First-principles data

* CaSrNBr in R-3m, No. 166: DFT-LDA single-crystal elastic constant C33 113.1 GPa, single-crystal elastic constant C44 36.31 GPa, ν (Hill average) 0.247, longitudinal wave speed cL in a polycrystal 5.104 km s⁻¹, transverse sound velocity vt of the polycrystalline aggregate 2.957 km s⁻¹, Debye temperature from elastic constants 354.3 K
* TiAg2Li2S4 in I-42m, No. 121: GGA-PBEsol single-crystal elastic constant C33 32.03 GPa, single-crystal elastic constant C44 12.48 GPa, ν (Hill average) 0.285, longitudinal wave speed cL in a polycrystal 3.910 km s⁻¹, transverse sound velocity vt of the polycrystalline aggregate 2.145 km s⁻¹, Debye temperature from elastic constants 261.3 K